Calculated properties

## boundary diffusion of Cu along the Σ5 (001) TGB in face-centered cubic Rh
DFT-PBEsol results
remark: the same calculation in r2SCAN missed its lab check; may depend on the cell's width
ΔE_int for Cu (interstitial or interstitialcy, relative to the most stable Cu state there): 1.29 eV